Simulation summary

Task: estimate the r²SCAN molecular dynamics result for the recoil ejection of SiCl from the surface of Cl-terminated Si(111) (one Cl per surface Si atom) (8.435 eV center-of-mass recoil of SiCl along the outward normal, with its Si atom 2.06 Å below the highest atom and 3 Si-Si bonds to the substrate, cell area 1.15 nm², T = 0 K, one trajectory).
Answer: atomic-sphere magnetic moment of the SiCl group at t = 140.08 fs 0.24 Bohr magnetons